Simulation summary

r²SCAN predicts that Co_i in amorphous Sc2O3 (charge state q = 0, lowest-energy site per supercell, averaged over supercells) (remark: this method missed its lab check; a learned potential made the glass) has a shortest Co–X distance (X = any atom) of 1.87 Å.